First-principles data

Compound, Symmetry, System, Theory, Remark, Result
γ-CuTi-type TiAg, -, "(001) in-plane biaxial strain of +3%, no out-of-plane cell relaxation", PBE+rVV10L, doubtful, mean Fermi velocity 2.815 10⁵ m/s; energy relative to the unstrained cell 21.59 meV/atom
ZrS, P4/nmm, "+4.5% shear, axes [100] and [001]", PBEsol, doubtful, mean Fermi velocity 5.088 10⁵ m/s
4H-Ag, -, initially P63/mmc, r²SCAN, doubtful, mean Fermi velocity 14.40 10⁵ m/s
hcp La, -, P = 2 GPa, r²SCAN, doubtful, mean Fermi velocity 3.472 10⁵ m/s
D022 VAl3, I4/mmm, biaxially strained by +3% in the (001) plane, PBE, -, mean Fermi velocity 2.080 10⁵ m/s
hcp Re, -, -, PBE, doubtful, mean Fermi velocity 4.972 10⁵ m/s
B2 PdCu, Pm-3m, biaxially strained by +1.5% in the (110) plane, LDA, -, mean Fermi velocity 3.747 10⁵ m/s
L12 YIn3, -, -, LDA, doubtful, mean Fermi velocity 6.399 10⁵ m/s
TaNbP2, P4/mmm, -, PBE, doubtful, mean Fermi velocity 6.138 10⁵ m/s